aqueous binding of C3H5NO2S²⁻ to [Cu(H2O)6]²⁺ yielding [Cu(C3H5NO2S)(H2O)3] + 3 H2O, ligand, in any protonation state: L-cysteinate
functional: PBE0-D3(BJ)/SMD//B3LYP-D4 with no outer waters
remark: the same calculation in ωB97M-V/SMD missed its lab check; the method's mean absolute error on like measurements is 8.8 log units
log10 of the association constant at 25 °C: 36.8

aqueous ligand substitution [SbF5(H2O)] + F⁻ → [SbF6]⁻ + H2O
functional: ωB97M-V/SMD//B3LYP-D4 with no outer waters
remark: this method missed its lab check; the method's mean absolute error on like measurements is 8.1 log units
log10 of the association constant at 25 °C: 28.0
standard molar Gibbs energy of reaction at 25 °C: -159.7 kJ mol⁻¹

the aqueous equilibrium [BiCl3(H2O)3] + Cl⁻ ⇌ [BiCl4(H2O)2]⁻ + H2O
functional: ωB97M-V/C-PCM//B3LYP-D4 with no outer waters
remark: the same calculation in ωB97M-V/SMD missed its lab check
log10 of the association constant at 25 °C: 6.1

displacement of 2 H2O from aqueous [Ga(H2O)6]³⁺ by one H2P2O7²⁻ ion to form [Ga(H2P2O7)(H2O)4]⁺, ligand, in any protonation state: pyrophosphate
functional: ωB97M-V/SMD//B3LYP-D4 with 12 explicit outer waters plus a DLPNO-CCSD(T) correction found without them
remark: the same calculation in ωB97M-V/SMD missed its lab check; the method's mean absolute error on like measurements is 2.3 log units
log10 of the association constant at 25 °C: 6.7

aqueous-phase ligand substitution [Mn(H2O)6]²⁺ + C5H7O2⁻ → [Mn(C5H7O2)(H2O)4]⁺ + 2 H2O, ligand, in any protonation state: acetylacetonate
functional: ωB97M-V/C-PCM//B3LYP-D4 with no outer waters
remark: the same calculation in ωB97M-V/SMD missed its lab check
log10 of the association constant at 25 °C: 18.2

displacement of 3 H2O from aqueous [Ga(H2O)6]³⁺ by one C4H4O5²⁻ ion to form [Ga(C4H4O5)(H2O)3]⁺, ligand, in any protonation state: L-malate
functional: DLPNO-CCSD(T)/CBS//B3LYP-D4 plus ωB97M-V/SMD solvation with no outer waters
remark: the same calculation in ωB97M-V/SMD missed its lab check; the method's mean absolute error on like measurements is 9.5 log units
log10 of the association constant at 25 °C: 27.3

the aqueous equilibrium [In(H2O)6]³⁺ + C2H3O2⁻ ⇌ [In(C2H3O2)(H2O)5]²⁺ + H2O, ligand, in any protonation state: acetate
functional: ωB97M-V/SMD//B3LYP-D4 with no outer waters
remark: this method missed its lab check; the method's mean absolute error on like measurements is 8.1 log units
log10 of the association constant at 25 °C: 12.7
standard molar Gibbs energy of reaction at 25 °C: -72.7 kJ mol⁻¹

aqueous-phase ligand substitution [Sr(H2O)9]²⁺ + H3SiO4⁻ → [Sr(H3SiO4)(H2O)6]⁺ + 3 H2O, ligand, in any protonation state: silicate
functional: ωB97M-V/SMD//B3LYP-D4 with no outer waters
remark: this method missed its lab check; the method's mean absolute error on like measurements is 8.1 log units
log10 of the association constant at 25 °C: 4.9
standard molar Gibbs energy of reaction at 25 °C: -28.1 kJ mol⁻¹